Simulation summary

amorphous InGaZnO4 of low density (5.24 g/cm³), Zn atom (neighbours O at 1.96, 1.97, 2.15 and 2.44 Å; H at 1.68 Å; nearest metal Zn at 2.50 Å; 1.68 Å from the defect) at interstitial H (charge -1; as H on metal; nearest metals Zn at 1.7 Å, Zn at 1.8 Å, Zn at 2.9 Å, In at 3.0 Å and Ga at 3.6 Å) | r2SCAN (remark: such values missed their lab check; a learned potential made the glass; usually not the lowest form at this charge; includes a lasting rearrangement of the glass) | ⁶⁷Zn quadrupole coupling constant (C_Q): -19.3 MHz | quadrupolar asymmetry parameter η$_{Q}$: 0.83